{"formula": "monoclinic AuNbSbTe4", "sg": "No. 12", "xc": "r2SCAN+rVV10", "calculated band gap [eV]": 0.00}
{"formula": "tetragonal N2NaO6Rb", "sg": "No. 122", "xc": "hybrid DFT (HSE06)", "calculated band gap [eV]": 5.47}
{"formula": "hexagonal AlO3Rh", "sg": "No. 194", "xc": "DFT (r2SCAN)", "calculated band gap [eV]": 2.22}
{"formula": "tetragonal GaGeMn6", "sg": "No. 123", "xc": "revTPSS", "calculated band gap [eV]": 0.00}
{"formula": "tetragonal LiN2O6Rb", "sg": "No. 115", "xc": "hybrid DFT (HSE06)", "calculated band gap [eV]": 5.41}
{"formula": "La2FeMoO6", "sg": "P21/c", "xc": "hybrid DFT (HSE06)", "calculated band gap [eV]": 1.39, "measured": "LaFe0.5Mo0.5O3 (alloy, perovskite): optical gap 2.03 eV (ceramic, 298 K, direct allowed transition, diffuse reflectance)"}
{"formula": "monoclinic MgMnNi4O7", "sg": "No. 12", "xc": "hybrid DFT (HSE06)", "calculated band gap [eV]": 2.55}
{"formula": "hexagonal AuBa5Sb3", "sg": "No. 193", "xc": "DFT (r2SCAN)", "calculated band gap [eV]": 0.21}
{"formula": "tetragonal Bi4GaYZn3", "sg": "No. 107", "xc": "r2SCAN+rVV10", "calculated band gap [eV]": 0.00}
{"formula": "Ag3NiNbO5", "sg": "P-1", "xc": "r2SCAN+U", "calculated band gap [eV]": 1.41}
{"formula": "orthorhombic Mg2Se4Sr", "sg": "No. 71", "xc": "hybrid DFT (HSE06)", "calculated band gap [eV]": 2.09}
{"formula": "tetragonal CdLa2S4", "sg": "No. 122", "xc": "DFT (r2SCAN)", "calculated band gap [eV]": 2.27, "measured": "CdLa2S4 (Th3P4 type, I-43d): band gap 2.6 eV"}